Computed values

amorphous In-Zn oxide (In:Zn = 2:1), In atom (bonded to 5 O; 3.43 Å from the defect) at an O vacancy (charge +2; the missing O was bonded to 3 In; nearest metals In at 2.4 Å, In at 2.5 Å, Zn at 2.8 Å, In at 3.2 Å and In at 3.4 Å) by r²SCAN (remark: such values missed their lab check, which had only other elements; a learned potential made the glass) → ¹¹⁵In C_Q 92 MHz, η_Q 0.38
amorphous In-Ga oxide (In:Ga = 2:1), In atom (bonded to 5 O and 1 H; to 6 O without the defect; 1.95 Å from the defect) at an O vacancy holding two H (charge 0; as two H on metals; the missing O was bonded to 4 In; nearest metals In at 2.2 Å, In at 2.2 Å, In at 2.3 Å, In at 2.4 Å and Ga at 3.7 Å) by r²SCAN (remark: such values missed their lab check, which had only other elements; a learned potential made the glass) → ¹¹⁵In C_Q 229 MHz, η_Q 0.71
In-Ga-Zn oxide (amorphous, 10:1:1 metal atomic ratio), In atom (bonded to 5 O; 3.83 Å from the defect) at interstitial H (charge -1; as H on metal; nearest metals Ga at 1.6 Å, In at 2.9 Å, In at 3.1 Å, Zn at 3.2 Å and In at 3.3 Å) by LAK on r²SCAN geometries (remark: such values missed their lab check, which had only other elements; a learned potential made the glass; the structure isn't a minimum in HSE06; usually not the lowest form at this charge; the sign means little, as η is near 1) → ¹¹⁵In C_Q -91 MHz
amorphous In-Ga-Zn oxide (In:Ga:Zn = 2:3:1), In atom (bonded to 5 O; to 6 O without the defect; 3.06 Å from the defect) at interstitial H (charge -1; as a hydroxyl; nearest metals In at 2.6 Å, Ga at 2.8 Å, In at 2.9 Å, Ga at 3.0 Å and In at 3.1 Å) by r²SCAN (remark: such values missed their lab check, which had only other elements; a learned potential made the glass; metals trap two of the electrons, and in HSE06 such forms are almost never as stable as charge +1; includes a lasting rearrangement of the glass) → ¹¹⁵In C_Q 239 MHz, η_Q 0.15
non-crystalline In-Zn oxide of metal composition In:Zn = 5:1, In atom (bonded to 5 O at 2.03 to 2.26 Å), defect-free quenched configuration #6 by r²SCAN (remark: such values missed their lab check, which had only other elements; a learned potential made the glass) → ¹¹⁵In C_Q 150 MHz, η_Q 0.44
amorphous In-Ga oxide (In:Ga = 1:2), In atom (bonded to 6 O; to 5 O without the defect; 3.70 Å from the defect) at an O vacancy holding one H (charge -1; as H on metal; the missing O was bonded to 3 Ga; nearest metals Ga at 1.6 Å, Ga at 2.1 Å, Ga at 2.9 Å, In at 3.1 Å and In at 3.4 Å) by LAK on r²SCAN geometries (remark: such values missed their lab check, which had only other elements; a learned potential made the glass; metals trap two of the electrons, and in HSE06 such forms are almost never as stable as charge +1; includes a lasting rearrangement of the glass) → ¹¹⁵In C_Q -250 MHz
non-crystalline In-Ga oxide of metal composition In:Ga = 3:1, In atom (neighbours O at 2.08, 2.14, 2.19, 2.22, 2.22 and 2.23 Å; nearest metal In at 3.15 Å; 2.58 Å from the defect) at interstitial H (charge +1; as a hydroxyl; nearest metals In at 2.6 Å, In at 2.6 Å, In at 2.6 Å, In at 2.8 Å and In at 3.2 Å) by r²SCAN (remark: such values missed their lab check, which had only other elements; a learned potential made the glass; includes a lasting rearrangement of the glass) → ¹¹⁵In C_Q -118 MHz, η_Q 0.85
non-crystalline In-Zn oxide of metal composition In:Zn = 1:2, In atom (bonded to 6 O; 3.78 Å from the defect) at interstitial H (charge -1; as a hydroxyl; nearest metals In at 2.4 Å, Zn at 2.5 Å, Zn at 2.5 Å, In at 2.6 Å and Zn at 3.4 Å) by HSE06 on r²SCAN geometries (remark: such values missed their lab check, which had only other elements; a learned potential made the glass; it may ionize in a larger cell; metals trap two of the electrons, and in HSE06 such forms are almost never as stable as charge +1) → ¹¹⁵In C_Q 174 MHz
amorphous In-Ga-Zn oxide (In:Ga:Zn = 3:2:1), In atom (with a share of the trapped electrons; neighbours O at 2.18, 2.19 and 2.36 Å; nearest metal Zn at 3.01 Å; 2.35 Å from the defect) at an O vacancy holding one H (charge -1; as H on metal; the missing O was bonded to 4 In; nearest metals In at 1.9 Å, In at 2.1 Å, In at 2.4 Å, In at 2.9 Å and Ga at 3.5 Å) by r²SCAN (remark: such values missed their lab check, which had only other elements; a learned potential made the glass; it may ionize in a larger cell; metals trap two of the electrons, and in HSE06 such forms are almost never as stable as charge +1) → ¹¹⁵In C_Q -283 MHz, η_Q 0.63
amorphous In-Ga-Zn oxide (In:Ga:Zn = 4:1:1), In atom (bonded to 6 O; 3.50 Å from the defect) at an O vacancy (charge 0; the missing O was bonded to 4 In; nearest metals In at 1.8 Å, In at 2.1 Å, In at 2.2 Å, In at 2.8 Å and In at 3.5 Å) by r²SCAN (remark: such values missed their lab check, which had only other elements; a learned potential made the glass; includes a lasting rearrangement of the glass; the sign means little, as η is near 1) → ¹¹⁵In C_Q 233 MHz, η_Q 0.91
amorphous In-Ga-Zn oxide (In:Ga:Zn = 3:1:1), In atom (neighbours O at 2.07, 2.08, 2.10, 2.13 and 2.23 Å; nearest metal Zn at 3.05 Å; 2.74 Å from the defect) at interstitial H (charge +1; as a hydroxyl; nearest metals In at 2.6 Å, Ga at 2.7 Å, In at 2.7 Å, In at 2.9 Å and In at 3.0 Å) by r²SCAN (remark: such values missed their lab check, which had only other elements; a learned potential made the glass) → ¹¹⁵In C_Q -231 MHz, η_Q 0.66
In-Ga-Zn oxide (amorphous, 5:1:6 metal atomic ratio), In atom (bonded to 5 O and 1 H; to 5 O without the defect; 2.24 Å from the defect) at an O vacancy with one H 2.7 Å away (charge -1; as H on metal; the missing O was bonded to 1 In, 1 Ga and 1 Zn; the metals nearest to the vacant site are Ga at 1.6 Å, Zn at 1.7 Å, In at 2.3 Å, Zn at 3.2 Å and Zn at 3.7 Å) by LAK on r²SCAN geometries (remark: such values missed their lab check, which had only other elements; a learned potential made the glass; it may ionize in a larger cell; metals trap two of the electrons, and in HSE06 such forms are almost never as stable as charge +1) → ¹¹⁵In C_Q 189 MHz
non-crystalline In-Ga oxide of metal composition In:Ga = 1:1, In atom (with a share of the trapped electrons; neighbours O at 2.11, 2.18, 2.22 and 2.32 Å; nearest metal In at 2.96 Å; 2.6 Å from the defect) at interstitial H (charge -1; as a hydroxyl; nearest metals Ga at 2.4 Å, In at 2.5 Å, In at 2.6 Å, Ga at 3.1 Å and In at 3.2 Å) by r²SCAN (remark: such values missed their lab check, which had only other elements; a learned potential made the glass; metals trap two of the electrons, and in HSE06 such forms are almost never as stable as charge +1; includes a lasting rearrangement of the glass; the sign means little, as η is near 1) → ¹¹⁵In C_Q -136 MHz, η_Q 0.96
amorphous In₂O₃, In atom (bonded to 5 O at 2.06 to 2.20 Å), defect-free quenched configuration #7 by r²SCAN (remark: such values missed their lab check, which had only other elements; a learned potential made the glass) → ¹¹⁵In C_Q 181 MHz, η_Q 0.47